DFT results

1. benzaldehyde adsorbed on Si(100)-(2×1), with one Cl on each dimer atom, coverage 0.85 per nm², reacted: its O on 1 Si, 1 of its C on 1 Si, inserted into a surface bond, and in the surface 1 Si-Si bond opened: RPBE-D3//r2SCAN+rVV10 (remark: not checked against measurements; other products may be lower) reactive adsorption energy from the gas (negative if exothermic) -0.27 eV
2. Si2Cl6/amorphous SiO2 adsorption system, dried surface with strained, exposed silicon and 1.4 free OH per nm², coverage 0.69 per nm², reacted: split into Si2Cl5 (on O) and Cl (on Si), 1 Si-Cl bond opened: r2SCAN+rVV10 (remark: this method missed its lab check; one small patch, and a learned potential made the glass; the surface is metastable, as it has a lower form; other products may be lower) reactive adsorption energy from the gas (negative if exothermic) -3.28 eV
3. HfCl4 on amorphous Al2O3 bearing 7.2 nm⁻² F, coverage 0.90 per nm², reacted: split into HfCl3 (on F and O) and Cl (on Al), 1 Hf-Cl bond opened: ωB97M-V//r2SCAN+rVV10 (remark: not checked against measurements; one small patch, and a learned potential made the glass; the surface is metastable, as it has a lower form; other products may be lower) reactive adsorption energy from the gas (negative if exothermic) -1.95 eV
4. Hf(NMe2)4 adsorbed on amorphous HfO2 with 6.7 OH per nm², coverage 0.84 per nm², reacted: HfC8H25N4 (with H from the surface, on Hf and O): HSE06-D3//r2SCAN+rVV10 (remark: not checked against measurements; one small patch, and a learned potential made the glass; other products may be lower) reactive adsorption energy from the gas (negative if exothermic) -3.05 eV
5. SiH2I2 on an unpassivated Si0.5Ge0.5(100) film surface, buckled dimers, primitive (2×2) reconstruction, coverage 0.82 per nm², reacted: split into SiH2I (on Ge and Si) and I (on Si), 1 I-Si bond opened: ωB97M-V//r2SCAN+rVV10 (remark: the same calculation in r2SCAN+rVV10 missed its lab check; one random arrangement of the alloy; other products may be lower) reactive adsorption energy from the gas (negative if exothermic) -2.95 eV
6. trisilylamine adsorbed on hydroxylated wurtzite ZnO(10-10), with 3.0 terminal OH, 3.0 bridging OH and 3.0 H2O per nm², coverage 0.75 per nm², reacted: split into Si3NOH9 (with OH from the surface, unbound) and H (on Zn), 1 Si-H bond opened: HSE06-D3//r2SCAN+rVV10 (remark: not checked against measurements; other products may be lower) reactive adsorption energy from the gas (negative if exothermic) -1.08 eV
7. Mo(CO)6 adsorbed on an amorphous Si3N4 surface carrying 4.3 NH2 and 4.3 NH groups per nm², coverage 0.86 per nm², reacted: MoC6H2NO6 (with NH2 from the surface, on Si): rev-vdW-DF2//r2SCAN+rVV10 (remark: not checked against measurements; one small patch, and a learned potential made the glass; the surface is metastable, as it has a lower form; other products may be lower) reactive adsorption energy from the gas (negative if exothermic) -0.49 eV
8. Si2H6 adsorbed on TiN(111) terminated by a complete O layer on the sites of the next N layer, coverage 1.08 per nm², reacted: split into 2 × SiH3 (on O), 1 Si-Si bond opened: rev-vdW-DF2 (remark: not checked against measurements; an idealized termination; other products may be lower) reactive adsorption energy from the gas (negative if exothermic) -1.69 eV